Calculated properties

1. GeH4 adsorbed on bare RuAl(110), coverage 1.00 per nm², reacted: split into GeH2 (on Ru) and 2 × H (on Ru), 2 Ge-H bonds opened: vdW-DF2 min. d(Ge–Ru), adsorbate Ge to surface Ru 2.57 Å
2. GeH4/Ru(0001), clean surface, coverage 0.99 per nm², reacted: split into GeH (on Ru) and 3 × H (on Ru), 3 Ge-H bonds opened: r2SCAN+rVV10 min. d(Ge–Ru), adsorbate Ge to surface Ru 2.43 Å, min. d(H–Ru), adsorbate H to surface Ru 1.80 Å